Calculated properties

formula; symmetry; case; theory; remark; result
amorphous InGaZnO4 (cooled at 270 K/ps); -; "O atom (bonded to 2 Ga and 1 Zn; 3.80 Å from the defect) at interstitial H (charge -1; as a hydroxyl; nearest metals Zn at 2.5 Å, In at 2.5 Å, In at 2.7 Å, Zn at 2.7 Å and Zn at 2.8 Å)"; LAK on r2SCAN geometries; "such values missed their lab check; a learned potential made the glass; the structure isn't a minimum in HSE06; it may ionize in a larger cell; metals trap two of the electrons, and in HSE06 such forms are almost never as stable as charge +1; includes a lasting rearrangement of the glass; the sign means little, as η is near 1"; oxygen-17 quadrupolar coupling C_Q -3.90 MHz
vacant Si site on the Si-terminated (111) facet of TiSi2 in the C54 structure; -; top atoms shifted to the lowest form found in the cut's own cell, with a the shortest axis and c the longest; GGA-PBEsol; "the same calculation in r2SCAN missed its lab check on pure metals' adatoms; its lowest form is 2 × Si vacancy plus Si adatom; a lower path may exist; a lower form of the defect may exist; the path runs obliquely to this direction"; "diffusion barrier Em along [-110] 0.87 eV; E_f + Em, diffusion ∥ [-110], stoichiometric, 300 °C 1.38 eV; E_saddle (along [-110], relative to the unreconstructed defect) 0.82 eV; Em (⊥ [-110]) 0.87 eV; sum of formation and migration energies for diffusion across [-110], stoichiometric composition at 300 °C 1.38 eV; transition-state energy relative to the unreconstructed defect for migration perpendicular to [-110] 0.82 eV"
SiC; P63mc; double Shockley stacking fault (6,2) on (0001), 4H polytype, Zhdanov numbers counted towards the Si face, under 3% tensile strain along the plane's normal, counting the work against that constant stress; LDA on r2SCAN geometries; not checked against measurements; planar fault energy 40.0 mJ/m²
w-Al0.67Sc0.33N:B with B at 8.33% of cation sites; -; (0001) film, εxx = εyy = 0%, single SQS cell (Al28Sc16B4N48), single ferroelectric domain; GGA-PBEsol; not checked against measurements; "stiffness coefficient C11 286 GPa; stiffness coefficient C12 149 GPa; stiffness coefficient C13 122 GPa; stiffness coefficient C33 171 GPa; stiffness coefficient C44 93 GPa"
Zr; P6_3/mmc, #194; migration of the N interstitial, along the fastest diffusion direction, nearly isotropic; RPBE + harmonic transition-state theory on rescaled r2SCAN geometries and vibrations; the same calculation in r2SCAN missed its lab check on diffusivities; "log10 diffusivity (m²/s, T = 100 °C) -36.0; log10 diffusivity (m²/s, T = 400 °C) -22.6; log10 diffusivity (m²/s, T = 800 °C) -16.4; diffusion activation energy Q (from the slope of the Arrhenius plot at 400 °C) 2.22 eV; log10 of the diffusion pre-exponential factor D0 (m²/s) at 400 °C -6.0"
gaseous SiF3(NH2)⁻; -; doublet, anion of: aminotrifluorosilane; ωB97X-D3(BJ); the ion is at best metastable; "maximum Hirshfeld spin population ρs(F) 0.10; spin population of the amido fragment from Hirshfeld analysis 0.06"
W(110) (clean surface); -; "reaction [C2H5O]* + Ru(tmm)(CO)3 → [C2H5O]Ru(tmm)(CO)2* + CO (Ru(tmm)(CO)3 = tricarbonyl(trimethylenemethane)ruthenium) at a full inhibitor layer of ethanol (bound by EtOH → C2H5O* + ½ H2; 6.7 per nm²), less one molecule per cell,, cell footprint 1.48 nm², gas pressure set to 10 Pa"; transition-state theory on rev-vdW-DF2//r2SCAN+rVV10; "not checked against measurements; from a constrained structure, not a true saddle; the reference layer relaxed to a lower form; with estimated vibrations"; log10 of the first-order rate constant for reaction of the adsorbed species, in s⁻¹, at 250 °C -29.3
w-AlN; -; Sb replacing Al, q = +2; r²SCAN; -; "separation between the antimony atom and each of its 3 nearest nitrogen atoms 1.98 angstrom; longitudinal force constant ΦL(Sb–N) for the 3 N atoms nearest to Sb 16.9 eV/Å²; d(Sb–N) for the 4th nearest N atom 2.00 angstrom; bond-stretching force constant k between Sb and its 4th closest N atom 14.9 eV/Å²"
polar o-HfO2 with 6.25% of the cations replaced by Gd and 1.56% of the O sites left vacant as compensation; -; zero stress, one Hf30Gd2O63 SQS supercell, coherent switching path through the t-phase; LDA; "the same calculation in r2SCAN+rVV10 missed its lab check; the tetragonal structure is distorted; real films switch at far lower fields"; "Ec (intrinsic, max. path slope, forward) 15.2 MV/cm; ideal coercive field from the steepest point of the switching energy profile, backward 11.4 MV/cm"
amorphous In-Ga-Zn oxide (In:Ga:Zn = 10:1:1); -; "In atom (bonded to 6 O; 2.65 Å from the defect) at an O vacancy holding two H (charge +2; as one H on metal and a hydroxyl; the missing O was bonded to 4 In; nearest metals In at 2.1 Å, In at 2.2 Å, In at 2.3 Å, In at 2.3 Å and In at 3.4 Å)"; HSE06 on r2SCAN geometries; "such values missed their lab check, which had only other elements; a learned potential made the glass"; QCC C_Q for In-115 205 MHz
cyclo[CH2CH2CH2CHCH]* on Si-terminated NiSi2(111); -; -; detailed balance with unit sticking on r2SCAN+rVV10//rev-vdW-DF2; the same calculation in rev-vdW-DF2 missed its lab check on binding energies; "log10 of the desorption rate constant in s⁻¹ at 200 °C 4.3; log10 of the desorption rate constant in s⁻¹ at 300 °C 6.7; log10 of the desorption rate constant in s⁻¹ at 400 °C 8.4"
clean TiN (100) facet; -; "reaction Hf(NMe2)4 → C8H23HfN4* + H* (by C-H scission, on the surface's metal atoms; Hf(NMe2)4 = tetrakis(dimethylamido)hafnium) at a full inhibitor layer of bis(dimethylamino)dimethylsilane (bound by SiMe2(NMe2)2 → SiC4H12N* + C2H6N*; 1.1 per nm²), less one molecule per cell,, cell footprint 1.78 nm², gas pressure set to 10 Pa"; transition-state theory on rev-vdW-DF2//r2SCAN+rVV10; "not checked against measurements; no path to this product was searched; with estimated vibrations"; log10 of the reverse rate constant in s⁻¹ at 250 °C -2.1
cubic Y2O3; Ia-3, #206; N replacing O, charge +3, spin 1, about C1 symmetry, nucleus: O with 4 Y at 2.24 to 2.35 Å, 2.94 Å from the atom with the most spin; HSE; this charge is never the stable one; "¹⁷O principal hyperfine coupling constant (smallest in magnitude) 0.20 MHz; ¹⁷O principal hyperfine coupling constant (middle by magnitude) 0.28 MHz; principal component of A(¹⁷O) with the largest absolute value -3.63 MHz; A_iso^core(¹⁷O) 0.84 MHz"
ordered Hf0.5Zr0.5O2; Pc, #7; Ga replacing Hf paired with an O monovacancy, ordered phase of the alloy, minimum-energy defect configuration at each q; DD-r2SCAN; not checked against measurements; "relaxation volume (charge state +2, electron reservoir at the VBM) -2.9 Å^3; relaxation volume for q = +2, EF at the CBM 1.4 Å^3"
WF4/t-WSi2(112) (Si-terminated); -; -; detailed balance with unit sticking on RPBE//rev-vdW-DF2; "the same calculation in rev-vdW-DF2 missed its lab check on binding energies; some starts fell apart, so it may be short-lived"; "log10 of the desorption rate constant in s⁻¹ at 200 °C -0.9; log10 of the desorption rate constant in s⁻¹ at 300 °C 2.2; log10 of the desorption rate constant in s⁻¹ at 400 °C 4.3"
reactant complex of the gas-phase reaction Hf(CH3)2Cp2 + SiF(OH)(OSiH3)2 → Hf(OSiF(OSiH3)2)(CH3)Cp2 + CH4; -; "singlet; second reactant: a molecular model of a silanol beside a fluoride; surface modeled: silica"; r2SCAN-D4//ωB97X-D3(BJ); not checked against measurements; relative enthalpy at 298 K (vs. separated reactants) -27.1 kJ mol⁻¹
NH2 adsorbed on ethylbenzene-precovered Mo(110) (1.7 PhEt/nm²); -; 1.75 nm² cell, PhEt: ethylbenzene; RPBE//rev-vdW-DF2; "the same calculation in rev-vdW-DF2 missed its lab check on clean surfaces; the search may have missed a lower arrangement of the layer; the clean surface's cell may differ in width"; shift in adsorption energy vs. the clean surface (positive if weaker) 0.27 eV
OH-terminated amorphous SiO2 (4.1 OH nm⁻²); -; "band of the antisymmetric C-H stretch of CH3 bonded to N (the higher in wavenumber of 2 such; one mode per cell) at the reacting site before the step O-H* + O-SiMe2(NMe2)* → (O)2SiMe2* + HNMe2 (earlier: SiMe2(NMe2)2 binds at O-H and loses NMe2 as HNMe2), A_cell = 1.5 nm²"; rev-vdW-DF2; "not checked against measurements; one small patch, and a learned potential made the glass"; infrared intensity per cell for polarization perpendicular to the surface 1.3 km/mol
gas-phase DEA reaction ReO2Cl + e⁻ → ReOCl⁻ + O; -; -; PBE0-D3(BJ)//ωB97X-D3(BJ); not checked against measurements; thermochemical threshold Eth(0 K) 4.63 eV
gaseous PhCN⁺; -; doublet, cation of: benzonitrile; ωB97X-D3(BJ); -; "bond distance d(C–N) 1.160 angstrom; shortest distance between two bonded carbon atoms 1.370 angstrom; longest bond distance R(C–C) 1.440 angstrom; bond distance d(C–H) 1.093 angstrom"
shorted FeCAP made of (001)-oriented Pca21 Hf0.5Zr0.5O2 and (0001)-oriented, nitrogen-terminated MoN electrodes; -; single-domain ordered-alloy film of 8 cation layers, abrupt interfaces, NiAs-type MoN coherently strained to the film, cubic fluorite as the polarization reference; r2SCAN+rVV10; not checked against measurements; bulk-averaged out-of-plane polar cation–anion offset Δz_bulk 0.29 angstrom
nitrided SiO2 layer on Si(001); -; Si dangling bond (backed by three Si, a centre of the Pb family) near the interface, 1.0 Å into Si from interface 1, EF = E_VBM(Si), H2 molecule reference; HSE; "one site in one model; not checked against measurements"; "E^f (q = +1), H-passivated site as reference 1.19 eV; E^f (q = 0), H-passivated site as reference 0.96 eV; E^f (q = -1), H-passivated site as reference 2.01 eV"
amorphous In-Ga-Zn-O (In:Ga:Zn = 3:2:1); -; 12 Zn atoms, melt-quench model no. 2, without defects; r²SCAN; "such values missed their lab check; a learned potential made the glass"; "mean absolute ⁶⁷Zn NQCC (C_Q) over all Zn nuclei 21.7 MHz; average magnitude of C_Q(⁶⁷Zn) for the 8 Zn atoms bonded to 4 O 22.3 MHz; average magnitude of C_Q(⁶⁷Zn) for the 4 Zn atoms bonded to 5 O 20.4 MHz"
SiH3⁺ + Ge(SiH3)3 + 2e⁻ fragmentation channel of gas-phase Ge(SiH3)4 under electron impact; -; -; ωB97M-V//ωB97X-D3(BJ); not checked against measurements; thermochemical threshold Eth(0 K) 10.96 eV
a regular C-C bond with added 2 H near the interface of SiO2 on the polar faces of 4H-SiC (model 4); -; 1.1 Å into the 4H-SiC from interface 1, the Si face, (0001), of 4H-SiC against SiO2; HSE; "one site in one model; this method missed its lab check"; C-13 Fermi-contact coupling constant of the atom with the highest spin density, charge state +1 104.7 MHz
Y:ZrO2 (polar Pca2_1, 12.5% cation substitution, adjacent cation planes ⊥ a filled in sequence, compensating vacancies on 3.12% of O sites); -; relaxed lattice, Zr28Y4O62 simulation cell; r2SCAN+rVV10; the polar phase is strongly distorted; "crystal density 5.884 g/cm3; effective frequency of the polar lattice vibrations 264 1/cm"
interface between two C11b MoSi2(110) slabs with an interlayer of 2.8 Cl atoms per nm²; -; listed in order from bottom to top, close-packed rows aligned in plane; r²SCAN; "this method missed its lab check; an idealized interface; the parted faces rebuild; it has moments that may be an artifact"; work of separation W_sep at the weakest plane 2.53 J m⁻²
amorphous In-Ga-Zn-O (In:Ga:Zn = 4:2:3); -; "O atom (bonded to 4 In; 2.84 Å from the defect) at an O vacancy (charge 0; the missing O was bonded to 3 In; nearest metals In at 1.5 Å, In at 2.1 Å, In at 2.5 Å, Zn at 2.8 Å and Zn at 3.3 Å)"; LAK on r2SCAN geometries; "such values missed their lab check; a learned potential made the glass"; oxygen-17 quadrupolar coupling C_Q -2.81 MHz
N dopant at the O site of amorphous Ga-Zn-O with cation ratio Ga:Zn = 1:2; -; O site with d(O–Ga) = 1.82 Å and d(O–Zn) = 1.92, 1.99 Å in the defect-free cell; DD-PBE0; "a learned potential made the glass; not checked against measurements, and a related check on crystals missed; one site in one model"; "V_O filling energy per ½N2 (charge 0 vacant, -1 occupied, εF at the CBM, negative if energy is released) -0.70 eV; V_O filling energy per ½N2 (charge +2 vacant, -1 occupied, εF at the CBM, negative if energy is released) -3.00 eV"
the gas-phase reaction InCl3(NMe3) → InCl3 + NMe3; -; -; ωB97M-V//PBE0-D3(BJ); this method missed its lab check; "enthalpy of bond dissociation at 298 K 151.2 kJ mol⁻¹; Gibbs free energy change of the reaction at 298 K and 1 bar 101 kJ mol⁻¹; Gibbs free energy change of the reaction at 500 K and 1 bar 66 kJ mol⁻¹; Gibbs free energy change of the reaction at 700 K and 1 bar 31 kJ mol⁻¹"
wz-ZnO; -; ε = 0% (biaxial), (0001) film, collective wurtzite-to-wurtzite inversion via the layered-hexagonal geometry; r2SCAN+rVV10; -; "saddle-point volume per cation site 21.74 Å^3; c/a (TS) 1.496; theoretical band gap Eg (at the transition state) 1.43 eV"
scandium-doped wurtzite GaN, 50% of cation sites, column-ordered along the c direction; -; relaxed lattice, Ga24Sc24N48 simulation cell; GGA-PBEsol; not checked against measurements; piezoelectrically stiffened longitudinal sound velocity along the c axis 6.65 km/s